DFT results

Q: What does r2SCAN+rVV10 give for a single Ag adatom on Au(111) under 3% of biaxial tension?
A: The distance to the nearest Au atom (at the easiest hop's saddle) is 2.64 Å, the height above the clean surface's outermost atom (at the easiest hop's saddle) is 1.93 Å, the Bader charge (at the easiest hop's saddle) is 0.24 e and the magnitude of its Hirshfeld spin moment (at the easiest hop's saddle) is 0.00 μB.